Calculated properties

Crystal & Space group & Case & Theory & Remark & Formation energy [eV] \\
\hline
LiNb3O8 & P1 & neutral O vacancy (site 4 of 8), 36-atom cell, from the pure elements & r2SCAN & - & 5.30 \\
HfO8Ti2W & Cmmm & neutral hafnium-on-titanium antisite defect, 24 atoms per supercell, pure elements as reference & HSE06 & doubtful: it includes the strain energy of another functional's geometry & -0.98 \\
In4SSe3 & Imm2 & neutral indium-on-selenium antisite defect (site 1 of 3), 32 atoms per supercell, pure elements as reference & HSE06+D3(BJ) & doubtful: it includes the strain energy of another functional's geometry & 3.12 \\
AgAu2In2 & Pmmn & neutral vacant gold site (next to 2 Ag and 6 In), 30 atoms per supercell, pure elements as reference & PBEsol & - & 0.98 \\
Na4O5U & I4/m & neutral sodium interstitial, 40 atoms per supercell, pure elements as reference & r2SCAN & doubtful: it includes the strain energy of another functional's geometry & 0.68 \\
S8Sn2TiV & C2/m & neutral tin interstitial, 24 atoms per supercell, pure elements as reference & r2SCAN & - & -0.83 \\
Ga4IrRu2Sr & R-3m & neutral strontium interstitial, 32 atoms per supercell, pure elements as reference & rev-vdW-DF2 & doubtful: it includes the strain energy of another functional's geometry & 3.75 \\
BaBi2Zn2 & I4/mmm & neutral vacant barium site, 25 atoms per supercell, pure elements as reference & AM05 & doubtful: it includes the strain energy of another functional's geometry & 3.51 \\
Au5In & P2/m & neutral vacant gold site (site 2 of 3), 36-atom supercell, Au-rich conditions & BEEF-vdW & doubtful: it includes the strain energy of another functional's geometry & -0.05 \\
Mo5Ta3 & R3m & neutral tantalum-on-molybdenum antisite defect (site 1 of 5), 32-atom supercell, Ta-rich conditions & LDA & doubtful: it includes the strain energy of another functional's geometry & -0.65 \\
Mg2Zn5Te7 & Imm2 & neutral Zn vacancy (site 2 of 3), 28-atom cell, from the pure elements & r2SCAN+rVV10 & doubtful: it includes the strain energy of another functional's geometry & 2.84 \\
Al7GaP8 & P-42m & neutral vacant aluminum site (site 3 of 4), 64 atoms per supercell, pure elements as reference & r2SCAN+D4 & - & 5.50 \\